InGaZnO$_{4}$ in the amorphous phase, Ga atom (bonded to 5 O; 3.99 Å from the defect) at an O vacancy holding one H (charge -1; as H on metal; the missing O was bonded to 1 Ga and 2 Zn; nearest metals Ga at 1.7 Å, Zn at 1.9 Å, Zn at 2.1 Å, Ga at 3.2 Å and Ga at 3.6 Å)
functional: DFT (r2SCAN)
remark: such values missed their lab check; a learned potential made the glass; it may ionize in a larger cell; metals trap two of the electrons, and in HSE06 such forms are almost never as stable as charge +1
quadrupole coupling C_Q of ⁷¹Ga: 22.4 MHz
field-gradient asymmetry η: 0.64

Si [Fd$\bar{3}$m, No. 227], Se substituting for Si at the (111) coherent twin boundary, net charge 0 e
functional: r2SCAN (VASP)
remark: not checked against measurements
segregation energy (on the site nearest the fault plane, negative if bound): 0.026 eV
segregation energy (on the lowest site near the fault, negative if bound): -0.141 eV

pristine ($\bar{1}$11) facet of m-HfO$_{2}$, surface Hf atom (bonded to 6 O, and to S of the adsorbate; 1.1 Å below the adsorbate-free surface's top heavy atom) beside intact adsorbed EtSH, surface coverage 0.76 nm⁻²
functional: PBEsol ΔSCF on r2SCAN+rVV10 geometries
remark: its lab check passed, but had no case like this; at best metastable, as a reacted form is lower; less sure for a transition metal in a compound
core-level Hf 4f7/2 binding-energy shift (relative to the substrate's own line): 0.14 eV

amorphous SiO2 with 4.1 OH per nm², etch step (*O)3SiF + HF(g) + iPrOH(g) → (*O)2SiF2 + *OH + CH3(CH(CH3)(OH))(g) (HF breaking the Si-O back bond, with iPrOH as the proton's relay), at the Si that starts bonded to F at 1.58, O at 1.60, O at 1.61 and O at 1.63 Å, whose 1.61 Å bond breaks, 1.45 nm² cell
functional: HSE06-D3(BJ)//r2SCAN+rVV10
remark: not checked against measurements; one patch of a glass that a learned potential made; one site of one small amorphous model; the reference surface relaxed to a lower form; the surface is metastable, as it has a lower form
co-adsorption energy of both molecules before reaction (negative if bound): -1.23 eV
reaction energy (from the separated reactants to the separated products): -1.35 eV
reaction energy (from the separated reactants to the adsorbed products, before desorption): -2.02 eV
desorption energy of the gaseous product: 0.67 eV

uncovered (0001) face of ruthenium, F atom (bonded to Hf, and to Ru of the surface; one of 3 alike) of intact adsorbed HfF4, surface coverage 0.99 nm⁻²
functional: RPBE ΔSCF on r2SCAN+rVV10 geometries
remark: not checked against measurements
core-level F 1s binding-energy shift (relative to F bonded to Hf in gaseous HfF4, after adding the adsorbate-free surface's work function): -3.57 eV

the reaction CH2CHCH2* → CH2CCH2* + H* on Ir(211)
functional: optB88-vdW//rev-vdW-DF2
remark: the same calculation in rev-vdW-DF2 missed its lab check
activation barrier from the adsorbed reactant: 0.79 eV